DFT results

Calculations on orthorhombic beryllium silicon nitride(1 0 0) (7.5 Å film) with WC (remark: doubtful: it includes the strain energy of another functional's geometry) yield a specific surface energy of 2.76 J/m². Calculations on the zirconium platinum silicide Zr<sub>3</sub>Pt<sub>4</sub>Si<sub>4</sub> [Immm] with DFT (LDA) yield a DOS near E<sub>F</sub> (about ±0.4 eV) of 0.352 states/eV per atom.